First-principles data

formula  case  theory  remark  stable charge state at the Si CBM [e]
a Si vacancy near the interface of SiO2 on Si(111)  0.9 Å into the Si from interface 1, at a site bonded to 1 O + 3 Si  HSE06  one site in one model; shallow levels aren't counted; probably a metastable form  -1